Task: estimate the rev-vdW-DF2//r²SCAN+rVV10 result for the ligand transfer Cl* + Hhfac → hfac* + HCl, which hands hfac to a top Cu atom (originally bonded to 3 Cl) on (110) facet of CuCl (lateral cell area of 1.60 nm²) (remark: not checked against measurements; the product has a lower form; the whole slab distorted, so it may not be the real surface).
Answer: ΔE_rxn (separated reactants → separated products) 1.09 eV

Task: estimate the optB88-vdW//rev-vdW-DF2 result for Rh(acac)3(a) + O(a) = Rh(acac)2(a) + CH3C(O)2CHC(CH3)O(a) on Rh(211) (acac: acetylacetonate) (remark: this method puts whole depositions too far uphill).
Answer: surface reaction energy ΔE, each adsorbate in its own cell -1.15 eV

Q: What does rev-vdW-DF2 on r²SCAN+rVV10 geometries give for the reaction Ge-Se + H2O → Ge-OH + H-Se of one molecule with one Ge-Se bond in amorphous GeSe (at one 2.47 Å bond picked as typical, with the attacked Ge bonded to 2 Se and 2 Ge, and the leaving Se to 3 Ge at angles of 111° and 116° to the bond) (remark: the same calculation in r2SCAN+rVV10 missed its lab check on reaction energies; a learned potential made the glass)?
A: The product-state energy with the free molecule plus empty glass as the zero of energy (negative = more stable) is 0.85 eV.

Q: What does r²SCAN on r²SCAN+rVV10 geometries give for the reaction Al-O + H2O → Al-OH + H-O of one molecule with one Al-O bond in LaAlO3 with an amorphous structure (single representative site, bond length 1.75 Å, nearest neighbors 4 O for the attacked Al and 2 Al and 2 La for the leaving O, whose other bonds lie at 85°, 121° and 126° to the breaking bond) (remark: the same calculation in r2SCAN+rVV10 missed its lab check on reaction energies; a learned potential made the glass; other bonds change too; the search is unsure in glasses with a metal)?
A: The product-state energy with the free molecule plus empty glass as the zero of energy (negative = more stable) is 0.45 eV.

Task: estimate the r²SCAN+rVV10//rev-vdW-DF2 result for the reaction CH3OH* → CH3* + OH* on Mo(110) precovered with 10.7 O per nm² (1.12 nm² cell) (remark: not checked against measurements; the layer has a lower arrangement that the search missed).
Answer: surface reaction energy ΔE, each adsorbate in its own cell -1.54 eV

Task: estimate the r²SCAN+rVV10//rev-vdW-DF2 result for the reaction Hf(NH2)CpCl3* → Hf(HCl)Cp(NH)Cl2* on Hf/N-terminated HfN(100) (remark: this method puts whole depositions too far uphill; an adsorbate's ring lies on the surface, and has nearly left its metal).
Answer: surface reaction energy ΔE, each adsorbate in its own cell 1.70 eV

Q: What does optB88-vdW//rev-vdW-DF2 give for the reaction cyclo[C(CH3)(SiCl)CHCHCHCH]* → (MeCp)* + SiCl* on Si-terminated ZrSi2(021) (axes c < a < b) (remark: not checked against measurements)?
A: The surface reaction energy ΔE, each adsorbate in its own cell is -0.79 eV.

Q: What does rev-vdW-DF2 give for the reaction Ta((CH3)3CN)(N(CH3)2)3(NH)* → Ta((CH3)3CN)(N(CH3)2)2(NH)* + N(CH3)2* on N-terminated ε-TaN(10-11) (remark: this method puts whole depositions too far uphill)?
A: The surface reaction energy ΔE, each adsorbate in its own cell is -1.43 eV.

Q: What does optB88-vdW//rev-vdW-DF2 give for CH3Cl* → CH3* + Cl*, Al/Cu-terminated θ-CuAl2(101) (remark: not checked against measurements)?
A: The surface reaction energy ΔE, each adsorbate in its own cell is -1.87 eV.

Q: What does r²SCAN+rVV10//rev-vdW-DF2 give for the decomposition of surface-bound Al(CH2CHCH2)Cl2 to surface-bound AlCl2 and CH2CHCH2 on aluminum-terminated Ni2Al3(10-11) (remark: this method puts whole depositions too far uphill)?
A: The surface reaction energy ΔE, each adsorbate in its own cell is -0.14 eV.

Task: estimate the RPBE//rev-vdW-DF2 result for the reaction Hf(MeCp)2* → Hf(cyclo[C(CH2)CHCHCHCH])(MeCp)* + H* on Si-terminated HfSi(210) (axes b < c < a) (remark: this method puts whole depositions too far uphill; an adsorbate's ring lies on the surface, and has nearly left its metal).
Answer: surface reaction energy ΔE, each adsorbate in its own cell -0.09 eV

Q: What does r²SCAN+rVV10 give for the reaction O-H* + MgCp2 → O-Mg(C5H5)* + CpH (first ligand exchange) on hydroxylated α-Al2O3(0001), with 5.1 terminal OH and 5.1 bridging OH per nm² (1.37 nm² cell) (remark: not checked against measurements; other bonds change too)?
A: The ΔE_rxn (separated reactants → separated products) is -1.01 eV, the pre-desorption reaction energy E_rxn (vs. separated reactants) is -1.84 eV and the energy change on desorption of the product molecule (adsorbed → gas) is 0.83 eV.

Task: estimate the RPBE//rev-vdW-DF2 result for the dissociation of adsorbed Al(C2H5)2Cl into adsorbed Al(C2H5)2 and Cl on the Al/Ru-terminated RuAl(110) surface (remark: this method puts whole depositions too far uphill).
Answer: surface reaction energy ΔE, each adsorbate in its own cell -0.05 eV

Task: estimate the rev-vdW-DF2 result for the reaction H2* → 2 H* on Si-terminated MnP-type RhSi(011) (axes b < a < c) precovered with 8.8 Cl per nm² (simulation cell of 1.58 nm² in the surface plane) (remark: not checked against measurements).
Answer: surface reaction energy ΔE, each adsorbate in its own cell -0.56 eV

Q: What does rev-vdW-DF2//r²SCAN+rVV10 give for the reaction NH2* → NH* + H* (ligand's decomposition on a metal; following NH3 → NH2* + H) on uncovered Pt(111) surface (1.07 nm² slab cell) (remark: not checked against measurements; its electronic state is in doubt)?
A: The E_rxn is 0.23 eV and the reaction energy to the product, at the best site found is 0.00 eV.

Task: estimate the HSE06-D3(BJ)//r²SCAN+rVV10 with a ωB97M-V cluster correction result for the reaction O-H* + O-Pd(acac)* → (O)2Pd* + Hacac (later ligand exchange; following O-H* + Pd(acac)2 → O-Pd(acac)* + Hacac; the grafted Pd is bonded to one O and one OH of the surface) on amorphous SiO2 with 4.1 × 10¹⁴ OH groups/cm² (periodic cell with a 1.45 nm² cross section) (remark: not checked against measurements; may be largely strain; one patch of a glass that a learned potential made; the initial surface has a lower form).
Answer: reaction energy ΔE with the products at infinite separation 3.46 eV and reaction energy with the products still adsorbed 0.72 eV